Relaxed structures from a DFT study of the reaction OH* + H2O2 → OOH* + H2O (surface group's replacement) on hydroxylated hexagonal La2O3(0001), with 10.0 OH per nm²

They can include metastable forms and reference structures, such as a clean host or a free molecule. Learned potentials proposed many of the starting structures, and made any amorphous part.

A slab (H14La36O62), relaxed in r2SCAN+rVV10 with the first 45 atoms held:
112
Lattice="11.7859 0 0 -5.893 10.2069 0 0 0 27.5" pbc="T T F"
O 1.963 1.134 6
O 5.891 1.134 6
O 9.82 1.134 6
O -0.001 4.536 6
O 3.927 4.536 6
O 7.856 4.536 6
O -1.966 7.938 6
O 1.963 7.938 6
O 5.891 7.938 6
La -0.001 2.267 6.603
La 3.928 2.267 6.603
La 7.856 2.267 6.603
La -1.965 5.67 6.603
La 1.963 5.67 6.603
La 5.892 5.67 6.603
La -3.93 9.072 6.603
La -0.001 9.072 6.603
La 3.928 9.072 6.603
O 3.926 0 8.106
O 7.855 0 8.106
O 11.784 0 8.106
O 1.962 3.402 8.106
O 5.891 3.402 8.106
O 9.82 3.402 8.106
O -0.002 6.805 8.106
O 3.926 6.805 8.106
O 7.855 6.805 8.106
La 1.96 1.131 9.585
La 5.888 1.131 9.585
La 9.817 1.131 9.585
La -0.005 4.533 9.585
La 3.924 4.533 9.585
La 7.853 4.533 9.585
La -1.969 7.936 9.585
La 1.96 7.936 9.585
La 5.888 7.936 9.585
O -0.004 2.265 10.241
O 3.924 2.265 10.241
O 7.853 2.265 10.241
O -1.968 5.668 10.241
O 1.96 5.668 10.241
O 5.889 5.668 10.241
O -3.933 9.07 10.241
O -0.004 9.07 10.241
O 3.924 9.07 10.241
O 5.901 1.054 12.018
O 1.884 1.171 12.04
O 9.884 1.164 12.041
O 5.895 7.926 11.96
O 3.992 4.56 12.089
O 7.807 4.576 12.102
O -1.943 7.919 12.134
O 1.895 7.88 12.106
O -0.001 4.553 12.251
La 3.913 2.211 12.688
La 7.882 2.232 12.674
La -2.039 5.648 12.748
La 2.052 5.638 12.735
La 5.886 5.772 12.721
La -4.002 9.11 12.747
La 0 9.083 12.676
La 3.948 9.067 12.722
La -0.005 2.244 12.814
O 5.914 2.801 14.186
O 5.713 9.891 14.19
O 2.536 3.23 14.333
O 9.379 3.24 14.284
O 4.011 7.108 14.266
O -4.032 7.289 14.325
O 8.108 0.128 14.363
O 3.636 0.245 14.436
H 5.915 3.662 14.677
O -0.045 8.707 15.044
O -1.703 5.887 15.126
O 1.621 5.86 15.103
O 5.948 5.21 15.228
O 0.068 2.33 15.459
La 9.859 1.195 15.638
La 5.864 7.77 15.729
La 5.933 0.826 15.763
La 8.125 4.638 15.825
La 3.707 4.73 15.764
La 2.173 1.432 15.92
La 2.003 7.989 15.931
La -2.113 8.051 15.9
La -0.018 4.616 16.119
O 7.724 2.341 16.58
O 4.429 2.56 16.707
O 4.105 9.245 16.729
O -4.411 9.447 16.743
O 7.887 6.666 17.243
O 3.837 6.534 17.3
O 0.001 6.922 17.327
O 1.919 3.65 17.362
O -1.66 10.016 17.388
H 7.815 2.23 17.54
H -4.106 9.267 17.638
O 1.374 9.821 17.566
H 4.314 2.423 17.652
O -1.945 4.052 17.681
H 4.036 9.349 17.683
H 0.647 9.43 18.064
H 9.872 2.574 18.213
H 7.821 6.634 18.2
H 3.848 6.774 18.229
O 9.905 1.557 18.315
H 2.134 3.783 18.289
H 0.032 6.983 18.286
H -1.518 10.1 18.334
H -1.986 4.657 18.428
H 8.203 0.581 18.465
O 8.651 1.302 19.02

A slab (H14La36O62), relaxed in r2SCAN+rVV10 with the first 45 atoms held:
112
Lattice="11.7859 0 0 -5.893 10.2069 0 0 0 27.5" pbc="T T F"
O 1.963 1.134 6
O 5.891 1.134 6
O 9.82 1.134 6
O -0.001 4.536 6
O 3.927 4.536 6
O 7.856 4.536 6
O -1.966 7.938 6
O 1.963 7.938 6
O 5.891 7.938 6
La -0.001 2.267 6.603
La 3.928 2.267 6.603
La 7.856 2.267 6.603
La -1.965 5.67 6.603
La 1.963 5.67 6.603
La 5.892 5.67 6.603
La -3.93 9.072 6.603
La -0.001 9.072 6.603
La 3.928 9.072 6.603
O 3.926 0 8.106
O 7.855 0 8.106
O 11.784 0 8.106
O 1.962 3.402 8.106
O 5.891 3.402 8.106
O 9.82 3.402 8.106
O -0.002 6.805 8.106
O 3.926 6.805 8.106
O 7.855 6.805 8.106
La 1.96 1.131 9.585
La 5.888 1.131 9.585
La 9.817 1.131 9.585
La -0.005 4.533 9.585
La 3.924 4.533 9.585
La 7.853 4.533 9.585
La -1.969 7.936 9.585
La 1.96 7.936 9.585
La 5.888 7.936 9.585
O -0.004 2.265 10.241
O 3.924 2.265 10.241
O 7.853 2.265 10.241
O -1.968 5.668 10.241
O 1.96 5.668 10.241
O 5.889 5.668 10.241
O -3.933 9.07 10.241
O -0.004 9.07 10.241
O 3.924 9.07 10.241
O 5.902 1.056 12.022
O 9.883 1.15 12.033
O 1.888 1.192 12.043
O 5.895 7.918 11.963
O 3.996 4.576 12.075
O 7.814 4.567 12.11
O -1.945 7.913 12.113
O 1.896 7.884 12.127
O -0.015 4.551 12.271
La 3.92 2.23 12.691
La 7.888 2.218 12.684
La 2.044 5.629 12.738
La 5.893 5.764 12.72
La -3.997 9.128 12.737
La -0.018 9.08 12.658
La 3.96 9.073 12.741
La -0.019 2.23 12.831
La -2.048 5.658 12.758
O 5.942 2.819 14.191
O 5.766 9.852 14.179
O 9.341 3.149 14.327
O 2.58 3.288 14.35
O 4.009 7.13 14.311
O -4.002 7.316 14.311
O 3.652 0.295 14.404
O 8.149 0.113 14.454
H 5.905 3.681 14.679
O -0.082 8.685 15.005
O -1.746 5.818 15.142
O 1.616 5.89 15.093
O 5.939 5.228 15.235
O 0.098 2.305 15.395
La 5.922 7.811 15.686
La 5.894 0.823 15.751
La 9.847 1.279 15.78
La 3.705 4.787 15.788
La 2.204 1.446 15.909
La 8.108 4.562 15.882
La -2.118 8.005 15.916
La 1.985 8.038 15.85
La -0.014 4.605 16.124
O 7.642 2.27 16.69
O 4.435 2.6 16.699
O -4.397 9.467 16.734
O 4.135 9.232 16.901
O 7.878 6.645 17.218
O -0.064 6.962 17.301
O -1.743 10.048 17.344
O -1.865 3.729 17.395
O 1.935 3.688 17.383
O 3.756 6.676 17.38
H 4.038 8.422 17.442
H 7.773 2.117 17.642
H 4.339 2.465 17.647
H -4.049 9.328 17.62
O 1.2 9.732 17.56
H 0.537 9.145 17.947
H 9.81 0.067 18.18
H 9.799 3.215 18.198
H 7.859 6.621 18.178
H -1.426 10.128 18.248
H 2.068 3.689 18.335
H 3.63 6.466 18.31
H -0.088 6.889 18.26
O 9.718 1.001 18.529
H 7.859 0.377 18.563
O 8.391 1.045 19.137

A slab (H14La36O62), relaxed in r2SCAN+rVV10 with the first 45 atoms held:
112
Lattice="11.7859 0 0 -5.893 10.2069 0 0 0 27.5" pbc="T T F"
O 1.963 1.134 6
O 5.891 1.134 6
O 9.82 1.134 6
O -0.001 4.536 6
O 3.927 4.536 6
O 7.856 4.536 6
O -1.966 7.938 6
O 1.963 7.938 6
O 5.891 7.938 6
La -0.001 2.267 6.603
La 3.928 2.267 6.603
La 7.856 2.267 6.603
La -1.965 5.67 6.603
La 1.963 5.67 6.603
La 5.892 5.67 6.603
La -3.93 9.072 6.603
La -0.001 9.072 6.603
La 3.928 9.072 6.603
O 3.926 0 8.106
O 7.855 0 8.106
O 11.784 0 8.106
O 1.962 3.402 8.106
O 5.891 3.402 8.106
O 9.82 3.402 8.106
O -0.002 6.805 8.106
O 3.926 6.805 8.106
O 7.855 6.805 8.106
La 1.96 1.131 9.585
La 5.888 1.131 9.585
La 9.817 1.131 9.585
La -0.005 4.533 9.585
La 3.924 4.533 9.585
La 7.853 4.533 9.585
La -1.969 7.936 9.585
La 1.96 7.936 9.585
La 5.888 7.936 9.585
O -0.004 2.265 10.241
O 3.924 2.265 10.241
O 7.853 2.265 10.241
O -1.968 5.668 10.241
O 1.96 5.668 10.241
O 5.889 5.668 10.241
O -3.933 9.07 10.241
O -0.004 9.07 10.241
O 3.924 9.07 10.241
O 5.883 1.048 12.017
O 1.891 1.163 12.038
O 9.886 1.173 12.046
O 5.885 7.931 11.958
O 3.976 4.569 12.101
O 7.781 4.572 12.081
O -1.918 7.886 12.125
O 1.936 7.908 12.132
O 0.002 4.558 12.258
La 3.907 2.215 12.675
La 7.859 2.225 12.688
La -2.06 5.628 12.747
La 2.047 5.648 12.747
La 5.885 5.78 12.731
La -3.973 9.083 12.743
La -0.003 9.073 12.66
La -0.004 2.242 12.806
La 3.992 9.107 12.753
O 5.855 2.794 14.203
O 5.982 9.863 14.209
O 2.501 3.188 14.333
O 9.221 3.269 14.32
O -4.039 7.173 14.31
O 4.051 7.246 14.302
O 3.641 0.165 14.414
O 8.125 0.269 14.445
H 5.889 3.663 14.679
O 0.033 8.693 15.009
O 1.736 5.823 15.127
O -1.662 5.87 15.108
O 5.868 5.197 15.245
O -0.056 2.347 15.349
La 5.901 0.803 15.744
La 1.975 1.314 15.74
La 5.893 7.815 15.727
La 3.695 4.606 15.844
La 8.084 4.717 15.827
La 9.675 1.442 15.863
La -2.021 8.024 15.893
La 2.085 7.992 15.914
La 0.004 4.637 16.146
O 4.201 2.301 16.716
O 7.464 2.451 16.717
O 4.2 9.373 16.698
O -4.187 9.416 16.896
O 3.886 6.585 17.26
O -3.857 6.707 17.303
O 0.073 6.885 17.264
O 1.846 3.546 17.385
O -1.925 3.771 17.354
O -1.227 9.689 17.528
H 3.951 9.321 17.626
O 1.45 9.755 17.597
H 4.121 2.274 17.674
H 7.568 2.31 17.672
H -4.089 8.839 17.661
H 0.556 9.538 17.93
H -1.917 10.095 18.057
H 9.706 3.373 18.215
H 8.029 6.498 18.236
H 3.864 6.668 18.217
H -0.013 7.218 18.162
H 1.976 3.523 18.337
H 7.817 0.447 18.544
O 9.572 1.297 18.763
O 8.186 1.216 19.21
H 10.028 0.793 19.448

A slab (H14La36O62), relaxed in r2SCAN+rVV10 with the first 45 atoms held:
112
Lattice="11.7859 0 0 -5.893 10.2069 0 0 0 27.5" pbc="T T F"
O 1.963 1.134 6
O 5.892 1.134 6
O 9.82 1.134 6
O -0.001 4.536 6
O 3.927 4.536 6
O 7.856 4.536 6
O -1.966 7.938 6
O 1.963 7.938 6
O 5.892 7.938 6
La -0.001 2.267 6.603
La 3.928 2.267 6.603
La 7.856 2.267 6.603
La -1.965 5.67 6.603
La 1.963 5.67 6.603
La 5.892 5.67 6.603
La -3.93 9.072 6.603
La -0.001 9.072 6.603
La 3.928 9.072 6.603
O 3.926 0 8.106
O 7.855 0 8.106
O 11.784 0 8.106
O 1.962 3.402 8.106
O 5.891 3.402 8.106
O 9.82 3.402 8.106
O -0.002 6.805 8.106
O 3.926 6.805 8.106
O 7.855 6.805 8.106
La 1.96 1.131 9.585
La 5.888 1.131 9.585
La 9.817 1.131 9.585
La -0.005 4.533 9.585
La 3.924 4.533 9.585
La 7.853 4.533 9.585
La -1.969 7.936 9.585
La 1.96 7.936 9.585
La 5.888 7.936 9.585
O -0.004 2.265 10.241
O 3.924 2.265 10.241
O 7.853 2.265 10.241
O -1.968 5.668 10.241
O 1.96 5.668 10.241
O 5.889 5.668 10.241
O -3.933 9.07 10.241
O -0.004 9.07 10.241
O 3.924 9.07 10.241
O 5.899 7.933 11.947
O 5.866 1.036 12.017
O 1.899 1.164 12.039
O 9.887 1.185 12.023
O 3.954 4.574 12.101
O 7.762 4.559 12.079
O -1.89 7.887 12.116
O 1.937 7.907 12.151
O 0.006 4.561 12.283
La 3.899 2.227 12.684
La 7.844 2.209 12.679
La -2.076 5.636 12.725
La 5.873 5.781 12.724
La -3.943 9.07 12.731
La 0.007 9.074 12.706
La 4.007 9.122 12.713
La -0.006 2.24 12.788
La 2.039 5.647 12.788
O 5.841 2.753 14.206
O -5.682 9.855 14.211
O 8.158 0.192 14.34
O 2.429 3.241 14.329
O 9.19 3.255 14.328
O -4.035 7.107 14.284
O 4.056 7.321 14.289
O 3.65 0.139 14.407
H 5.829 3.632 14.667
O -1.654 5.871 15.042
O 0.055 8.632 15.126
O 5.786 5.181 15.192
O 1.713 5.892 15.242
O -0.13 2.291 15.319
La 1.888 1.244 15.666
La 8.023 4.729 15.75
La 5.939 7.8 15.728
La 5.846 0.795 15.809
La 2.256 8.127 15.818
La 9.555 1.422 15.889
La 3.636 4.597 15.923
La -0.049 4.544 16.032
La -2.025 7.962 15.956
O 4.054 2.204 16.728
O 7.234 2.648 16.711
O 4.544 9.516 16.779
O -4.017 9.381 16.897
O 7.774 0.031 17.192
O 3.998 6.669 17.187
O -1.962 3.553 17.316
O 7.829 6.625 17.279
O 1.79 3.612 17.415
H 7.444 2.344 17.6
O -0.701 6.424 17.647
O -1.078 9.615 17.617
H 3.865 2.257 17.669
H 4.165 9.362 17.651
H -4.13 8.991 17.768
H 3.673 6.83 18.079
H 0.494 7.031 18.078
H 1.651 9.902 18.074
H -1.806 10.007 18.107
H 7.742 6.547 18.233
H 9.641 3.628 18.255
O 1.368 7.6 18.276
H 1.73 3.608 18.373
H -1.215 6.213 18.431
H 0.034 8.972 18.602
O 0.818 8.634 19.147

A slab (H12La36O61), relaxed in r2SCAN+rVV10 with the first 45 atoms held:
109
Lattice="11.7859 0 0 -5.893 10.2069 0 0 0 27.5" pbc="T T F"
O 1.963 1.134 6
O 5.891 1.134 6
O 9.82 1.134 6
O -0.001 4.536 6
O 3.927 4.536 6
O 7.856 4.536 6
O -1.966 7.938 6
O 1.963 7.938 6
O 5.891 7.938 6
La -0.001 2.267 6.603
La 3.928 2.267 6.603
La 7.856 2.267 6.603
La -1.965 5.67 6.603
La 1.963 5.67 6.603
La 5.892 5.67 6.603
La -3.93 9.072 6.603
La -0.001 9.072 6.603
La 3.928 9.072 6.603
O 3.926 0 8.106
O 7.855 0 8.106
O 11.784 0 8.106
O 1.962 3.402 8.106
O 5.891 3.402 8.106
O 9.82 3.402 8.106
O -0.002 6.805 8.106
O 3.926 6.805 8.106
O 7.855 6.805 8.106
La 1.96 1.131 9.585
La 5.888 1.131 9.585
La 9.817 1.131 9.585
La -0.005 4.533 9.585
La 3.924 4.533 9.585
La 7.853 4.533 9.585
La -1.969 7.936 9.585
La 1.96 7.936 9.585
La 5.888 7.936 9.585
O -0.004 2.265 10.241
O 3.924 2.265 10.241
O 7.853 2.265 10.241
O -1.968 5.668 10.241
O 1.96 5.668 10.241
O 5.889 5.668 10.241
O -3.933 9.07 10.241
O -0.004 9.07 10.241
O 3.924 9.07 10.241
O 5.899 1.043 12.012
O 1.884 1.184 12.034
O 9.88 1.162 12.047
O 5.9 7.933 11.971
O 3.999 4.58 12.08
O 7.804 4.581 12.099
O -1.95 7.889 12.129
O 1.906 7.882 12.124
O -0.01 4.566 12.267
La 3.922 2.218 12.684
La 7.866 2.223 12.672
La 5.881 5.78 12.729
La -0.016 9.067 12.664
La 3.958 9.075 12.745
La -0.003 2.247 12.791
La -2.049 5.631 12.767
La 2.057 5.635 12.756
La -3.979 9.122 12.755
O 5.929 2.772 14.203
O 3.63 0.255 14.336
O 9.258 3.205 14.331
O 2.591 3.272 14.336
O 4.046 7.149 14.301
O 5.728 9.869 14.258
O 8.117 0.131 14.421
O -4.01 7.42 14.422
H 5.926 3.653 14.66
O -0.047 8.644 15.01
O 1.665 5.867 15.128
O 5.968 5.193 15.205
O -1.755 5.783 15.172
O 0.086 2.357 15.301
La 5.916 0.771 15.727
La 9.852 1.3 15.689
La 2.157 1.394 15.849
La 3.735 4.706 15.809
La 5.862 7.828 15.761
La 8.094 4.546 15.935
La -2.078 7.954 15.948
La 2.016 8.009 15.929
La 0.018 4.597 16.146
O 7.634 2.244 16.729
O 4.415 2.498 16.683
O 4.208 9.451 16.975
O 7.816 6.645 17.218
O -4.672 9.691 17.167
O 1.925 3.585 17.349
O 3.861 6.636 17.254
O -0.012 6.891 17.294
O -1.893 10.15 17.259
O -1.787 3.535 17.392
O 1.306 9.784 17.52
H 7.664 1.791 17.582
H 4.297 2.204 17.593
H -5.533 9.829 17.587
H 3.665 9.398 17.77
H -3.393 9.314 18.047
H 0.624 9.483 18.131
H -3.929 6.835 18.159
H 3.914 6.814 18.196
H -0.095 7.053 18.238
O -2.403 9.139 18.191
H 9.718 3.314 18.282
H 2.157 3.541 18.28

A slab (H12La36O61), relaxed in r2SCAN+rVV10 with the first 45 atoms held:
109
Lattice="11.7859 0 0 -5.893 10.2069 0 0 0 27.5" pbc="T T F"
O 1.963 1.134 6
O 5.891 1.134 6
O 9.82 1.134 6
O -0.001 4.536 6
O 3.927 4.536 6
O 7.856 4.536 6
O -1.966 7.938 6
O 1.963 7.938 6
O 5.891 7.938 6
La -0.001 2.267 6.603
La 3.928 2.267 6.603
La 7.856 2.267 6.603
La -1.965 5.67 6.603
La 1.963 5.67 6.603
La 5.892 5.67 6.603
La -3.93 9.072 6.603
La -0.001 9.072 6.603
La 3.928 9.072 6.603
O 3.926 0 8.106
O 7.855 0 8.106
O 11.784 0 8.106
O 1.962 3.402 8.106
O 5.891 3.402 8.106
O 9.82 3.402 8.106
O -0.002 6.805 8.106
O 3.926 6.805 8.106
O 7.855 6.805 8.106
La 1.96 1.131 9.585
La 5.888 1.131 9.585
La 9.817 1.131 9.585
La -0.005 4.533 9.585
La 3.924 4.533 9.585
La 7.853 4.533 9.585
La -1.969 7.936 9.585
La 1.96 7.936 9.585
La 5.888 7.936 9.585
O -0.004 2.265 10.241
O 3.924 2.265 10.241
O 7.853 2.265 10.241
O -1.968 5.668 10.241
O 1.96 5.668 10.241
O 5.889 5.668 10.241
O -3.933 9.07 10.241
O -0.004 9.07 10.241
O 3.924 9.07 10.241
O 5.899 1.043 12.02
O 1.887 1.173 12.04
O 9.888 1.163 12.041
O 5.895 7.93 11.966
O 3.998 4.568 12.075
O 7.808 4.583 12.097
O -1.954 7.9 12.127
O 1.899 7.885 12.117
O -0.01 4.568 12.265
La 3.922 2.216 12.68
La 7.876 2.228 12.667
La 2.062 5.638 12.748
La 5.882 5.776 12.732
La -0.017 9.065 12.665
La 3.952 9.074 12.74
La 0 2.254 12.792
La -2.051 5.643 12.771
La -3.994 9.108 12.757
O 5.938 2.81 14.18
O 9.296 3.22 14.315
O 2.586 3.251 14.328
O 4.027 7.116 14.264
O 5.716 9.853 14.253
O 3.621 0.231 14.387
O 8.11 0.161 14.394
O -4.025 7.339 14.379
H 5.918 3.678 14.662
O -0.07 8.666 15.022
O 1.65 5.852 15.111
O 5.949 5.199 15.236
O -1.761 5.837 15.179
O 0.095 2.343 15.314
La 5.953 0.794 15.694
La 9.856 1.298 15.686
La 5.838 7.814 15.749
La 3.716 4.707 15.796
La 2.157 1.4 15.857
La 8.1 4.57 15.899
La -2.127 8.013 15.941
La 1.992 7.996 15.932
La -0.004 4.609 16.142
O 4.387 2.476 16.644
O 7.639 2.273 16.733
O -4.329 9.413 16.794
O 4.138 9.381 16.855
O 3.846 6.597 17.272
O 7.883 6.603 17.292
O 0.049 6.867 17.288
O -1.787 3.535 17.386
O 1.909 3.585 17.355
O 4.248 0.053 17.452
O 1.351 9.8 17.513
H 7.663 1.768 17.558
H 4.341 2.207 17.569
H -4.161 9.14 17.7
H 3.668 9.379 17.697
H 0.632 9.557 18.109
H 9.636 3.298 18.242
H 3.867 6.828 18.203
H -0.052 7.15 18.2
H 2.15 3.644 18.282
H 7.922 6.59 18.252
O -1.643 9.085 18.347
H -2.205 9.405 19.062

A slab (H12La36O61), relaxed in r2SCAN+rVV10 with the first 45 atoms held:
109
Lattice="11.7859 0 0 -5.893 10.2069 0 0 0 27.5" pbc="T T F"
O 1.963 1.134 6
O 5.891 1.134 6
O 9.82 1.134 6
O -0.001 4.536 6
O 3.927 4.536 6
O 7.856 4.536 6
O -1.966 7.938 6
O 1.963 7.938 6
O 5.891 7.938 6
La -0.001 2.267 6.603
La 3.928 2.267 6.603
La 7.856 2.267 6.603
La -1.965 5.67 6.603
La 1.963 5.67 6.603
La 5.892 5.67 6.603
La -3.93 9.072 6.603
La -0.001 9.072 6.603
La 3.928 9.072 6.603
O 3.926 0 8.106
O 7.855 0 8.106
O 11.784 0 8.106
O 1.962 3.402 8.106
O 5.891 3.402 8.106
O 9.82 3.402 8.106
O -0.002 6.805 8.106
O 3.926 6.805 8.106
O 7.855 6.805 8.106
La 1.96 1.131 9.585
La 5.888 1.131 9.585
La 9.817 1.131 9.585
La -0.005 4.533 9.585
La 3.924 4.533 9.585
La 7.853 4.533 9.585
La -1.969 7.936 9.585
La 1.96 7.936 9.585
La 5.888 7.936 9.585
O -0.004 2.265 10.241
O 3.924 2.265 10.241
O 7.853 2.265 10.241
O -1.968 5.668 10.241
O 1.96 5.668 10.241
O 5.889 5.668 10.241
O -3.933 9.07 10.241
O -0.004 9.07 10.241
O 3.924 9.07 10.241
O 5.895 1.042 12.017
O 1.891 1.174 12.044
O 9.885 1.164 12.037
O 5.895 7.932 11.962
O 3.997 4.573 12.079
O 7.802 4.577 12.093
O -1.947 7.9 12.135
O 1.905 7.884 12.127
O -0.009 4.568 12.259
La 3.923 2.222 12.679
La 7.869 2.221 12.666
La 5.887 5.782 12.736
La -0.011 9.067 12.667
La 3.961 9.08 12.743
La -0.006 2.251 12.787
La -2.057 5.638 12.765
La 2.059 5.633 12.755
La -3.995 9.106 12.755
O 5.929 2.801 14.192
O 5.768 9.871 14.232
O 9.273 3.208 14.311
O 2.578 3.259 14.326
O 4.033 7.15 14.285
O -4.037 7.286 14.339
O 3.646 0.247 14.402
O 8.123 0.154 14.393
H 5.903 3.674 14.665
O -0.058 8.673 15.027
O 1.662 5.852 15.131
O 5.926 5.192 15.242
O -1.746 5.809 15.168
O 0.068 2.366 15.308
La 5.919 0.799 15.709
La 9.828 1.314 15.7
La 2.115 1.415 15.821
La 3.713 4.696 15.826
La 5.862 7.812 15.758
La 8.086 4.566 15.887
La -2.119 7.982 15.918
La 2.022 8.014 15.907
La -0.004 4.622 16.166
O 7.608 2.293 16.732
O 4.359 2.436 16.673
O -4.217 9.373 16.715
O 4.208 9.398 16.853
O 3.854 6.616 17.271
O 7.896 6.572 17.277
O -0.009 6.902 17.298
O -1.8 3.526 17.38
O 1.9 3.579 17.367
H 7.655 1.779 17.55
O 1.442 9.815 17.494
H 4.19 2.173 17.586
O -1.4 9.832 17.574
H -3.987 9.396 17.651
H 3.711 9.383 17.68
H 0.672 9.595 18.035
H 9.612 3.317 18.239
H 7.871 6.662 18.233
H 3.876 6.852 18.201
H -0.034 7.14 18.229
H 2.138 3.535 18.296
O 3.528 0.387 18.384
H 3.909 0.279 19.262

A slab (H12La36O61), relaxed in r2SCAN+rVV10 with the first 45 atoms held:
109
Lattice="11.7859 0 0 -5.893 10.2069 0 0 0 27.5" pbc="T T F"
O 1.963 1.134 6
O 5.892 1.134 6
O 9.82 1.134 6
O -0.001 4.536 6
O 3.927 4.536 6
O 7.856 4.536 6
O -1.966 7.938 6
O 1.963 7.938 6
O 5.892 7.938 6
La -0.001 2.267 6.603
La 3.928 2.267 6.603
La 7.856 2.267 6.603
La -1.965 5.67 6.603
La 1.963 5.67 6.603
La 5.892 5.67 6.603
La -3.93 9.072 6.603
La -0.001 9.072 6.603
La 3.928 9.072 6.603
O 3.926 0 8.106
O 7.855 0 8.106
O 11.784 0 8.106
O 1.962 3.402 8.106
O 5.891 3.402 8.106
O 9.82 3.402 8.106
O -0.002 6.805 8.106
O 3.926 6.805 8.106
O 7.855 6.805 8.106
La 1.96 1.131 9.585
La 5.888 1.131 9.585
La 9.817 1.131 9.585
La -0.005 4.533 9.585
La 3.924 4.533 9.585
La 7.853 4.533 9.585
La -1.969 7.936 9.585
La 1.96 7.936 9.585
La 5.888 7.936 9.585
O -0.004 2.265 10.241
O 3.924 2.265 10.241
O 7.853 2.265 10.241
O -1.968 5.668 10.241
O 1.96 5.668 10.241
O 5.889 5.668 10.241
O -3.933 9.07 10.241
O -0.004 9.07 10.241
O 3.924 9.07 10.241
O 1.889 1.149 12.032
O 5.878 1.051 12.018
O 9.896 1.189 12.043
O 5.881 7.927 11.968
O 3.963 4.57 12.11
O 7.782 4.582 12.071
O -1.907 7.874 12.123
O 1.942 7.908 12.126
O 0.004 4.561 12.261
La 3.894 2.21 12.676
La 7.855 2.23 12.682
La 5.884 5.771 12.728
La -3.956 9.067 12.746
La 0.003 9.075 12.658
La 3.983 9.124 12.741
La 0.01 2.248 12.805
La -2.059 5.628 12.753
La 2.041 5.651 12.765
O 5.838 2.821 14.178
O 6.056 9.851 14.247
O 2.454 3.14 14.327
O -4.025 7.127 14.322
O 4.021 7.324 14.322
O 3.625 0.109 14.398
O 8.141 0.283 14.375
O 9.159 3.289 14.351
H 5.876 3.687 14.662
O 0.055 8.68 15.004
O -1.639 5.864 15.127
O 5.828 5.212 15.237
O 1.752 5.778 15.161
O -0.124 2.334 15.342
La 5.895 0.818 15.715
La 1.906 1.254 15.709
La 5.866 7.819 15.713
La 8.06 4.768 15.812
La 9.584 1.439 15.881
La 3.682 4.515 15.895
La -1.97 8.019 15.904
La 2.105 7.984 15.921
La 0.005 4.604 16.175
O 4.169 2.241 16.683
O 7.375 2.552 16.7
O 4.346 9.452 16.769
O -4.047 9.354 16.966
O 3.889 6.589 17.227
O 0.063 6.902 17.275
O 1.8 3.477 17.378
O -1.939 3.668 17.389
O -3.876 6.714 17.36
O 1.683 9.963 17.351
H -4.089 8.563 17.531
H 4.033 1.82 17.552
H 7.431 2.32 17.633
H 3.895 9.385 17.619
O -1.141 9.75 17.561
H 0.982 9.853 18.009
H -2.928 10.062 18.113
H 3.928 6.677 18.183
H -0.018 7.281 18.155
H 2.108 3.263 18.263
H 9.654 3.628 18.329
H 7.975 6.511 18.298
O 3.814 0.214 18.468

A slab (H12La36O61), relaxed in r2SCAN+rVV10 with the first 45 atoms held:
109
Lattice="11.7859 0 0 -5.893 10.2069 0 0 0 27.5" pbc="T T F"
O 1.963 1.134 6
O 5.891 1.134 6
O 9.82 1.134 6
O -0.001 4.536 6
O 3.927 4.536 6
O 7.856 4.536 6
O -1.966 7.938 6
O 1.963 7.938 6
O 5.891 7.938 6
La -0.001 2.267 6.603
La 3.928 2.267 6.603
La 7.856 2.267 6.603
La -1.965 5.67 6.603
La 1.963 5.67 6.603
La 5.892 5.67 6.603
La -3.93 9.072 6.603
La -0.001 9.072 6.603
La 3.928 9.072 6.603
O 3.926 0 8.106
O 7.855 0 8.106
O 11.784 0 8.106
O 1.962 3.402 8.106
O 5.891 3.402 8.106
O 9.82 3.402 8.106
O -0.002 6.805 8.106
O 3.926 6.805 8.106
O 7.855 6.805 8.106
La 1.96 1.131 9.585
La 5.888 1.131 9.585
La 9.817 1.131 9.585
La -0.005 4.533 9.585
La 3.924 4.533 9.585
La 7.853 4.533 9.585
La -1.969 7.936 9.585
La 1.96 7.936 9.585
La 5.888 7.936 9.585
O -0.004 2.265 10.241
O 3.924 2.265 10.241
O 7.853 2.265 10.241
O -1.968 5.668 10.241
O 1.96 5.668 10.241
O 5.889 5.668 10.241
O -3.933 9.07 10.241
O -0.004 9.07 10.241
O 3.924 9.07 10.241
O 5.894 1.043 12.017
O 1.892 1.174 12.043
O 9.884 1.165 12.036
O 5.894 7.931 11.961
O 3.995 4.574 12.082
O 7.8 4.577 12.092
O -1.945 7.898 12.133
O 1.908 7.885 12.128
O -0.008 4.567 12.257
La 3.922 2.221 12.678
La 7.868 2.221 12.667
La 5.889 5.781 12.733
La -0.011 9.067 12.666
La 3.966 9.084 12.745
La -0.005 2.248 12.791
La -2.056 5.638 12.761
La 2.055 5.632 12.754
La -3.996 9.106 12.756
O 5.924 2.804 14.191
O 5.789 9.878 14.218
O 9.268 3.214 14.311
O 2.567 3.256 14.322
O 4.035 7.164 14.296
O -4.038 7.275 14.338
O 3.645 0.241 14.401
O 8.123 0.164 14.395
H 5.901 3.675 14.668
O -0.052 8.676 15.027
O 1.666 5.851 15.131
O 5.92 5.194 15.246
O -1.739 5.816 15.163
O 0.056 2.368 15.312
La 5.918 0.8 15.71
La 9.813 1.327 15.714
La 2.104 1.412 15.813
La 3.71 4.691 15.826
La 5.866 7.809 15.759
La 8.086 4.582 15.879
La -2.113 7.986 15.915
La 2.029 8.016 15.906
La -0.004 4.626 16.167
O 7.595 2.312 16.729
O 4.345 2.428 16.671
O -4.211 9.372 16.718
O 4.217 9.402 16.843
O 3.852 6.616 17.272
O 7.9 6.576 17.279
O -0.009 6.904 17.298
O -1.805 3.528 17.38
O 1.897 3.579 17.366
O 1.453 9.823 17.487
H 7.646 1.816 17.558
H 4.179 2.162 17.584
O -1.388 9.827 17.577
H -3.977 9.395 17.653
H 3.734 9.375 17.677
H 0.684 9.604 18.03
H 9.609 3.339 18.244
H 7.874 6.672 18.234
H 3.862 6.815 18.21
H -0.036 7.151 18.226
H 2.135 3.522 18.294
O 3.542 0.379 18.393
H 3.919 0.256 19.271
